Calculated properties

PBE+D3(BJ) gives N_S (site 2 of 2) in rhombohedral tantalum(IV) sulfide (TaS2) [R-3m, No. 166] (1 in every 16 substituted) a unit-cell parameter a of 3.320 Å, a c-axis length of 35.23 Å, a doped-site bond distance d_avg, averaged over the 3 nearest neighbours of 2.020 Å and a relative change in volume per atom of -0.403 %.